Simulation summary

Formula, System, Theory, Remark, Result
"dicobalt hexacarbonyl tert-butylacetylene adsorbed on bare Ge(100), with buckled dimers (p(2×2))", "coverage 0.78 per nm², intact", r2SCAN+rVV10, "partly dissociated, with a bond stretched by over 18%", length of the shortest adsorbate-to-surface Co-Ge bond 2.47 Å; length of the shortest adsorbate-to-surface C-Ge bond 2.06 Å; largest change in Co-C bond length on adsorption 1.118 Å; largest change in C-C bond length on adsorption 0.056 Å; largest change in Co-Co bond length on adsorption 0.049 Å
"CoCp(CO)2 adsorbed on bare Si0.5Ge0.5(100), with buckled dimers (p(2×2))", molecularly adsorbed at 0.82 per nm², r2SCAN+rVV10, "partly dissociated, with a bond stretched by over 18%; one random arrangement of the alloy", length of the shortest adsorbate-to-surface Co-Ge bond 2.36 Å; length of the shortest adsorbate-to-surface C-Si bond 1.99 Å; largest change in Co-C bond length on adsorption 0.330 Å; largest change in C-O bond length on adsorption 0.040 Å; largest change in C-C bond length on adsorption 0.028 Å